Computed values

InGaZnO4 (amorphous, low density, 5.24 g/cm³), O atom (bonded to 1 In, 1 Ga and 2 Zn; 2.87 Å from the defect) at an O vacancy (charge +2; the missing O was bonded to 2 In and 2 Zn; nearest metals In at 2.4 Å, Zn at 2.4 Å, Zn at 2.5 Å, In at 2.7 Å and Ga at 3.4 Å); HSE06 on r2SCAN geometries (remark: such values missed their lab check; a learned potential made the glass); ¹⁷O NMR quadrupolar coupling parameter C_Q: 3.10 MHz